LiAlSe2 (lithium aluminum selenide) in Pna21, no. 33 by crystal optics for second-harmonic generation (r2SCAN's bands, shifted to HSE06's gap) -> minimum phase-matchable second-harmonic wavelength λSH 735 nm, Δn at 1064 nm 0.038
KGaTe2 in I-42d, no. 122 by crystal optics for second-harmonic generation (r2SCAN+rVV10's bands, shifted to HSE06's gap) -> minimum phase-matchable second-harmonic wavelength λSH 845 nm, Δn at 1550 nm 0.098
La3BiO4Br4 in Pmm2, no. 25 by crystal optics for second-harmonic generation (r2SCAN+rVV10's bands, shifted to HSE06's gap) -> minimum phase-matchable second-harmonic wavelength λSH 404 nm, Δn at 1064 nm 0.101
SrNb2V2O11 in Cm, no. 8 by crystal optics for second-harmonic generation (r2SCAN's bands, shifted to HSE06's gap) -> minimum phase-matchable second-harmonic wavelength λSH 373 nm, Δn at 1064 nm 0.156, walk-off angle ρ for the best phase-matched direction at 1064 nm 2.9 deg
Cd2B5O9At·H2O in P1 by crystal optics for second-harmonic generation (r2SCAN's bands, shifted to HSE06's gap) -> minimum phase-matchable second-harmonic wavelength λSH 376 nm, Δn at 1064 nm 0.086, walk-off angle ρ for the best phase-matched direction at 1064 nm 1.8 deg